First-principles data

HSE06 ΔSCF run on SiO2 on Si(001) (model 2), Si atom (bonded to 1 O at 1.65 Å and 3 Si at 2.32 to 2.41 Å; 4.0 Å from the defect's centre; 2.7 Å into the Si from the interface) at a regular Si-Si bond with added H (charge -1; 1.6 Å into the Si from the interface) in a stack (remark: atoms' shifts narrowly missed their lab check; one small model of the interface; the frozen core made Si's shifts 12% too large in test molecules) finished: Si 2p chemical shift relative to the same atom in the absence of the defect = -0.71 eV